Computed values

Crystal  Space group  Case  Method  Remark  Highest-frequency Γ mode without LO–TO splitting [1/cm]
Lu2RuNi3  R-3m  -  DFT-PBEsol  without LO-TO splitting  296
ordered AlP0.75As0.25  Amm2  -  PET-MAD-S 1.6 (machine-learned potential)  without LO-TO splitting  424
ZrPd2Zn3  P4mm  on the lattice of TiPd2Zn3  DFT-r2SCAN  without LO-TO splitting  231
LuPt2Si2  I4/mmm  -  DFT-r2SCAN  without LO-TO splitting  478
ZrTiPtS6  P3m1  -  rVV10  without LO-TO splitting  347
WO3  P4/nmm  +1.5% shear strain between [001] and [110]  vdW-DF3-opt1  without LO-TO splitting  1038
BeMgCd2Te4  P-42m  under biaxial strain of +1.6% in the (001) plane, other dimensions fixed  DFT-PBEsol  without LO-TO splitting  388
Ta5W  P4/mmm  -  DFT-HSE06  without LO-TO splitting  173
VPd2Au  P4/mmm  +1.5% strain along [100], no Poisson relaxation  DFT-r2SCAN  without LO-TO splitting  266
LaCa4Mg  P4/mmm  -  DFT-PBEsol  without LO-TO splitting  193
La2ZnPdO6  R-3  -  DFT-PBEsol  without LO-TO splitting  624
Sn2HfGeN4  Cm  +2% [010] uniaxial strain  DFT-r2SCAN  without LO-TO splitting  769
W  P6/mmm  -  GAM  without LO-TO splitting  192
MnRu4Ga3  R-3m  -  DFT-PBEsol  not the ground state; without LO-TO splitting  245
Ga3GeSe2  Immm  -  PET-OMAD-S (machine-learned potential)  without LO-TO splitting  172
NbCo4Ga  F-43m  -  DFT-HSE06  without LO-TO splitting  398